Computed values

According to HSE06 on r2SCAN geometries, an In atom (with a share of the trapped electrons; neighbours O at 2.23, 2.25, 2.28, 2.28 and 2.39 Å; nearest metal Ga at 2.65 Å; 2.62 Å from the defect) at interstitial H (charge -1; as a hydroxyl; nearest metals Ga at 2.4 Å, In at 2.5 Å, In at 2.6 Å, Ga at 2.9 Å and In at 3.1 Å) in amorphous multicomponent oxide with In, Ga and Zn cations in a mole ratio of 3:1:1 (remark: such values missed their lab check, which had only other elements; a learned potential made the glass; it may ionize in a larger cell; metals trap two of the electrons, and in HSE06 such forms are almost never as stable as charge +1; includes a lasting rearrangement of the glass) has a ¹¹⁵In C_Q of -240 MHz and an asymmetry parameter of the nuclear quadrupole interaction of 0.49.
At the LAK on r2SCAN geometries level, an In atom (bonded to 5 O at 2.04 to 2.30 Å) in amorphous In-Zn oxide (In:Zn = 2:1) (defect-free, quenched sample 3) (remark: such values missed their lab check, which had only other elements; a learned potential made the glass) shows a ¹¹⁵In C_Q of -185 MHz.
According to r2SCAN, an In atom (bonded to 6 O; 3.96 Å from the defect) at an O vacancy (charge +2; the missing O was bonded to 1 In and 2 Ga; nearest metals Ga at 2.1 Å, In at 2.2 Å, Ga at 2.6 Å, Ga at 2.8 Å and In at 3.6 Å) in amorphous indium-gallium oxide (2:1 In:Ga) (remark: such values missed their lab check, which had only other elements; a learned potential made the glass; includes a lasting rearrangement of the glass) has a ¹¹⁵In C_Q of -178 MHz and an asymmetry parameter of the nuclear quadrupole interaction of 0.18.
According to r2SCAN with semicore states, an In atom (bonded to 6 O at 2.12 to 2.28 Å) in amorphous indium-zinc oxide (5:1 In:Zn) (quenched, defect-free, sample ID 7) (remark: such values missed their lab check, which had only other elements; a learned potential made the glass) has a ¹¹⁵In C_Q of -160 MHz.